When orthorhombic NbWSiP (Imm2) is calculated with LDA, the volume is 15.1 Å³ per atom.
We ran PBEsol on orthorhombic LaGe5 (Immm) ((100) biaxial strain, ε = +0.75%) (remark: without LO-TO splitting) and found that its top optical phonon is 210 cm⁻¹.
When chalcopyrite CdSiAs2 ((100) biaxial strain, ε = +2%) is calculated with r²SCAN (remark: without LO-TO splitting), the top optical phonon is 375 cm⁻¹.
When hexagonal LaCuSi (P-6m2) (same cell size and shape as LaZnSi) is calculated with r²SCAN, the spin polarisation near the Fermi level is 44.70 % and the largest spin moment on one atom is 0.079 μB.